Q: What does ωB97X-D3(BJ) give for gaseous InMe(OMe)2⁻ (doublet, anion of: dimethoxo(methyl)indium)?
A: The E_ZPE is 3.140 eV.

Q: What does optB88-vdW//rev-vdW-DF2 give for Si-terminated hexagonal MoSi₂(101̄1) with adsorbed CH₃C(CH₃)NH (remark: the same calculation in rev-vdW-DF2 missed its lab check on binding energies)?
A: The adsorption free energy in the harmonic approximation at 200 °C and 10 Pa is -0.46 eV, the adsorption free energy in the harmonic approximation at 300 °C and 10 Pa is -0.16 eV and the adsorption free energy in the harmonic approximation at 400 °C and 10 Pa is 0.14 eV.

Task: estimate the r2SCAN+rVV10//rev-vdW-DF2 result for the reaction SiHBr* → SiBr* + H* on Si-terminated C54-TiSi2(111) (remark: the same calculation in rev-vdW-DF2 missed its lab check).
Answer: activation energy from the adsorbed reactant 0.64 eV

Task: estimate the HSE06 result for a Rhᵢ center in Si (total magnetic moment 2 μB for q = +1 and 1 μB for q = 0) (remark: such energies were too low in their lab check).
Answer: Eem for electron capture at q = +1 (vertical, if radiative) 0.94 eV, vertical electron photoionization energy of the defect in charge state 0 1.04 eV, vertical emission energy for radiative hole capture at charge state 0 0.10 eV and vertical excitation energy from the VBM to the defect level, initial charge state +1 0.20 eV

Task: estimate the r2SCAN+rVV10 result for one NO molecule in amorphous SiO₂ (densified) (guest stationary in the most stable position of one cell, its centre 2.58 Å from the nearest atom of the empty glass, nearest guest–host pair N–O at 2.68 Å) (remark: the glass is a bond-switching model; the search can miss sites where the gas takes an electron or reacts).
Answer: harmonic vibrational frequency of the guest's highest mode with the glass atoms frozen 1970 cm⁻¹, rigid-host harmonic frequency ω of guest mode 2 (in descending order of frequency) 210 cm⁻¹, 3rd highest harmonic eigenfrequency of the guest with the glass immobilised 190 cm⁻¹, 4th largest harmonic wavenumber of the guest species with the host immobilized 160 cm⁻¹, 5th largest harmonic wavenumber of the guest species with the host immobilized 130 cm⁻¹ and 6th largest harmonic wavenumber of the guest species with the host immobilized 80 cm⁻¹

Q: What does scalar-relativistic Hartree-Fock give for the In–Cs pair (neutral atoms, isolated) (lowest-energy electronic solution found, head-on encounter, energy as ECM) (remark: not checked against measurements)?
A: The minimum internuclear distance at a collision energy of 1000 eV is 0.743 Å and the minimum internuclear distance at a collision energy of 3000 eV is 0.533 Å.

Task: estimate the PBEsol ΔSCF on r2SCAN+rVV10 geometries result for a surface O atom (bonded to 2 H and 2 La; donating an H bond to O, donating an H bond to S; 0.1 Å above the adsorbate-free surface's top heavy atom) beside reacted EtSH (split into C2H5S (on La) and H (on O)) on hydroxylated hexagonal La2O3(0001), with 10.0 OH per nm² (coverage 0.83 per nm²) (remark: its lab check passed, but had no case like this; one of several forms of this termination; the surface is metastable, as it has a lower form; other products may be lower; a little less sure, as it converged slowly).
Answer: oxygen 1s ionisation energy referred to the adsorbate-free surface's vacuum level after calibration against a single measured line 535.90 eV

Q: What does transition-state theory on rev-vdW-DF2//r2SCAN+rVV10 give for the reaction O-H* + MoO2Cl2 → O-MoO2Cl* + HCl at a full inhibitor layer of iodoethane (bound by EtI + H* → C2H5* + HI; 4.5 per nm²), less one molecule per cell, on a-Al₂O₃ slab with 7.2 surface OH per nm² (at a gas pressure of 10 Pa, in a 1.11 nm² simulation cell) (remark: not checked against measurements; one patch of a glass that a learned potential made; the slab has a lower form; with estimated vibrations)?
A: The log10 of the net turnover frequency in s⁻¹ at 250 °C, neglecting competing reactions is 1.4, the log10 of the net turnover frequency in s⁻¹ at 400 °C, neglecting competing reactions is 0.9 and the log10 of the net turnover frequency in s⁻¹ at 550 °C, neglecting competing reactions is 0.6.